Computed values

## K3CeNb2O8 (P-3m1, #164)
r2SCAN+U results
electron effective mass for density of states calculations: 1.6 m₀
effective density of states for electrons at T = 300 K: 5.1e+19 per cm³
energy of the next same-spin conduction band above the lowest conduction band: 0.00 eV
separation between Ec↑ and Ec↓: 0.08 eV
hole density-of-states effective mass: 26 m₀
NV (300 K): 3.3e+21 per cm³